{"formula": "Ba1 Mo1 O8 Sr2 Ti1", "sg": "R3m, #160", "xc": "revPBE", "remark": "doubtful: it includes the strain energy of another functional's geometry", "Ba3TiMoO8–Sr3TiMoO8 mixing energy (R3m endmembers as reference) [meV/atom]": 7.100}